First-principles data

When the neutral Ge vacancy (V_Ge) (site 1 of 2) in HfGe2SiO8 (P2) (24-atom cell, from the pure elements) is calculated with RPBE (remark: doubtful: it includes the strain energy of another functional's geometry), the ΔEf is 9.2 eV.

When aluminum tantalate (I41md) is calculated with HSE06@PBE, the calculated energy band gap is 4.6 eV.

When a (11-20) slab of ordered AlAs0.2Sb0.8 (R3m) (8.6 Å film) is calculated with GGA-PBE (remark: doubtful: it includes the strain energy of another functional's geometry), the surface energy γ is 0.5 J/m2.

When a (100) slab of α-potassium bifluoride (11.2 Å film) is calculated with r2SCAN meta-GGA, the valence band maximum below the vacuum level is 8.7 eV.

When RhB (P63/mmc) is measured, a = 3.309, c = 4.224 Å (hexagonal). We ran GGA-PBEsol on hexagonal rhodium monoboride and found that its unit-cell parameter a is 3.369 Å, its lattice parameter c is 4.085 Å, its crystal density is 9.406 g/cm^3, its average nearest-neighbor distance ⟨dNN⟩ is 2.120 Å and its shortest interatomic distance is 2.043 Å.

When the (11-20) surface of Al4AsSb3 (R3m) (6.4 Å film) is calculated with GGA-PBEsol, the CBM depth below vacuum is 4.8 eV.

When a Cd substitutional on In (Cd_In) in indium(I) bromide (Cmcm) (1 in 12) is calculated with GGA-PBE, the net spin magnetic moment per cell is 0.981 Bohr magnetons and the largest single-site spin moment (m_max) is 0.220 Bohr magnetons.

When PbBi2TiO6 (R3) is calculated with GGA-PBEsol, the unit-cell parameter a is 5.876 Å and the lattice parameter c is 14.94 Å.

We ran GGA-PBE on a (11-20) slab of Ta2CAl (R-3m) (9.2 Å film) and found that its vacuum work function is 3.8 eV.

We ran PBE+D3(BJ) on an atomically thin sheet of indium monosulfide (C2/m) (2 layers) and found that its cleavage energy is 0.6 J/m2.

When a (10-10) slab of AuCuSn2 (P-3m1) (3.7 Å film) is calculated with GGA-PBE, the DOS near EF (about ±0.2 eV) is 0.571 states/eV per atom.

We ran DFT-LDA on the (010) surface of ScGaN2 (Pmmn) (4.5 Å film) and found that its valence band maximum below the vacuum level is 4.5 eV.